Crystal  Symmetry  Case  Method  Remark  Result
tetragonal AlLiSi  P4/nmm  (001) surface, film thickness 6.6 Å  RPBE+D3  -  workfunction 2.90 eV
CrSi  P213  (001) surface, 11.4 Å film  GGA-PBEsol  doubtful  density of states within about 0.2 eV of the Fermi energy 1.023 states/eV per atom
monoclinic ordered In0.75Ga0.25Te0.25Se0.75  Cm  isolated sheet, 1 ML  PBE+D3(BJ)  doubtful  ionization potential 5.77 eV
L10 ZnPd  P4/mmm  Pt substituting for Pd, 1 in 16  GGA-PBE  -  density of states within about 0.4 eV of the Fermi energy 0.246 states/eV per atom